According to r²SCAN on r²SCAN+rVV10 geometries, a surface O atom (bonded to H and Zr, and to Si of the adsorbate; 0.4 Å above the adsorbate-free surface's top heavy atom) beside intact adsorbed SiHCl3 on hydroxyl-covered monoclinic ZrO2(-111) with a bridging OH density of 4.5 × 10¹⁴ cm⁻² (at a coverage of 0.75/nm²) (remark: at best metastable, as a reacted form is lower; a bond of the surface opens) has a Bader effective charge of oxygen in the ground state of -1.46 e and a QTAIM charge of O in the presence of the core hole, including the hole's charge of -0.90 e.

At the DFT-r2SCAN level, La-site Zr paired with La-site Si in hexagonal La2O3 (P-3m1) (charge +2, atom: O with 1 Si at 1.68 Å, 1 Zr at 2.20 Å and 2 La at 2.54 Å, 1.7 Å from the defect) shows a ground-state partial charge on oxygen from Bader analysis of -1.54 e and a Bader charge difference Δq of O (defective minus pristine crystal) of -0.18 e.

At the DFT-r2SCAN level, Ga-site Pt in monoclinic Ga2O3 (q = -1, 6-fold coordinated Ga site, host Ga–O bond lengths 1.94–2.07 Å) shows an O Bader charge averaged over 3 atoms located 2.0 Å from the center of the defect of -1.19 e, a q_Bader(O) for one atom 2.1 Å from the defect center of -1.20 e, a q_Bader(O) for one atom 2.6 Å from the defect center of -1.29 e, a q_Bader(O) for one atom 2.7 Å from the defect center of -1.28 e, a Ga Bader charge averaged over 3 atoms located 3.1 Å from the center of the defect of 1.99 e and a q_Bader(Ga) for one atom 3.2 Å from the defect center of 2.00 e.

At the r²SCAN on r²SCAN+rVV10 geometries level, a surface O atom (bonded to Si, and to Ni of the adsorbate; level with the adsorbate-free surface's top heavy atom) beside the adsorbed product of the step O-Ni(C5H5)* + HCOOH → O-Ni(O2CH)* + CpH (earlier: NiCp2 binds at O-H and loses Cp as CpH) on silanol-terminated SiO2 (α-cristobalite, (101) face) with 4.9 single ≡Si–OH sites per nm² (at a coverage of 0.61/nm²) (remark: the product may have lower forms) shows a Bader effective charge of oxygen in the ground state of -1.43 e and a QTAIM charge of O in the presence of the core hole, including the hole's charge of -0.82 e.

According to DFT-r2SCAN, Hf-site Ta paired with Hf-site Si in monoclinic HfO2 (charge state -1) has a q_Bader(O) for one atom 4.7 Å from the defect center of -1.35 e, a q_Bader(Hf) for one atom 4.8 Å from the defect center of 2.63 e, a q_Bader(Hf) for one atom 5.0 Å from the defect center of 2.63 e and a q_Bader(Hf) for one atom 5.2 Å from the defect center of 2.65 e.

At the DFT-r2SCAN level, a Si antisite on the Hf site paired with a Si antisite on the Hf site in hafnon (HfSiO4) (charge 0, atom: O with 1 Si at 1.60 Å and 1 Hf at 2.10 Å, 2.7 Å from the defect) shows a ground-state partial charge on oxygen from Bader analysis of -1.47 e and a Bader charge difference Δq of O (defective minus pristine crystal) of 0.01 e.

At the r²SCAN on r²SCAN+rVV10 geometries level, an O atom (in C5HF6O2; bonded to C, and to Y of the surface; one of 2 alike) of reacted hexafluoroacetylacetone (enol) (split into C5HF6O2 (on Y) and H (on O)) on surface-hydroxylated bixbyite-structured Y2O3(111) bearing 3.1 bridge-bonded OH per nm² (at a coverage of 0.52/nm²) (remark: other products may be lower; less sure, as electrons probably drifted into a level that the hole pulls down) shows a QTAIM charge of O in the presence of the core hole, including the hole's charge of -0.73 e and a ΔN_Bader of the adsorbate (core-hole state minus ground state, overestimates charge transfer) of 0.18.

At the r²SCAN on r²SCAN+rVV10 geometries level, a surface O atom (bonded to 3 Zn, and to Zn of the adsorbate; level with the adsorbate-free surface's top heavy atom) beside the adsorbed product of the step O-ZnEt* + N2O → O-Zn(OEt)* + N2 (earlier: ZnEt2 binds at O-H and loses Et as C2H6) on hydroxylated wurtzite ZnO(0001) (5.6 bridging OH/nm²) (at a coverage of 0.92/nm²) (remark: the slab has an unscreened polarization field; the product may have lower forms) shows a Bader effective charge of oxygen in the ground state of -1.24 e and a QTAIM charge of O in the presence of the core hole, including the hole's charge of -0.80 e.

At the r²SCAN on r²SCAN+rVV10 geometries level, a surface O atom (bonded to H and Si, and to Al of the adsorbate; donating an H bond to N; 0.1 Å below the adsorbate-free surface's top heavy atom) beside intact adsorbed AlMe2(OiPr) on β-Si3N4(0001) slab terminated by 6.0 OH and 6.0 NH per square nanometer of surface (at a coverage of 0.67/nm²) (remark: the surface is metastable, as it has a lower form) shows a Bader effective charge of oxygen in the ground state of -1.57 e and a QTAIM charge of O in the presence of the core hole, including the hole's charge of -0.92 e.

According to DFT-r2SCAN, an interstitial Cu atom paired with Al-site La in corundum (Al2O3) (charge +1, atom: O with 3 Al at 1.81 to 1.86 Å and 1 La at 2.54 Å, 2.5 Å from the defect) has a ground-state partial charge on oxygen from Bader analysis of -1.64 e and a Bader charge difference Δq of O (defective minus pristine crystal) of 0.04 e.

At the r²SCAN on r²SCAN+rVV10 geometries level, an O atom (bonded to C, and to Al of the surface; O-C 1.19 Å, O-surface Al 1.97 Å) of intact adsorbed CoCp(CO)2 on clean (10-10)-oriented AlN surface (at a coverage of 1.08/nm²) shows a Bader effective charge of oxygen in the ground state of -1.31 e, a QTAIM charge of O in the presence of the core hole, including the hole's charge of -0.80 e and a ΔN_Bader of the adsorbate (core-hole state minus ground state, overestimates charge transfer) of 0.24.